Computed values

AsP (R3m); LDA; mixing energy relative to As and P in the R-3m structure 49.85 meV/atom; polycrystalline shear modulus in the Voigt-Reuss-Hill approximation 52.07 GPa; Hill Young's modulus EH 123.2 GPa